DFT results

Mo5O12 [Pbcn] was studied in r2SCAN+U, where its maximum on-site magnetic moment equals 1.62 Bohr magnetons, its magnetization equals 0.00 T and its energy advantage of parallel spin alignment over the best alternative arrangement equals -27 meV per magnetic atom.
Within r2SCAN+U, CsMnF4 [P4/n] is found to have a calculated bandgap of 1.99 eV.
Within DFT (r2SCAN), YFe4Ga8 [I4/mmm] (remark: the magnetic order is undecided) is found to have a net magnetic moment μ of 0.00 μB/atom.
aluminium antimonide (AlSb) [No. 216] was studied in diffusion Monte Carlo on cohesion (with LDA's fixed nodes, against r2SCAN), where its cohesive energy correction ΔE_coh from diffusion quantum Monte Carlo equals 0.02 eV/atom.
Si8B12P [No. 2] (no spin) was studied in DFT (r2SCAN), where its ρ equals 2.43 g/cm³ and its energy of cohesion equals 5.53 eV/atom.
Zn4CO [P1] was studied in DFT (r2SCAN), where its average volume per atom equals 13.3 Å³/atom.
Within r2SCAN+rVV10, niobia (Nb2O5) [No. 15] is found to have a formation enthalpy of -2.90 eV/atom. Experimentally, Nb2O5 (phase not stated) has a formation enthalpy of -454 kcal/mol (298 K).
Within DFT (r2SCAN), RuTi2Si [No. 157] is found to have a formation enthalpy of -0.81 eV/atom.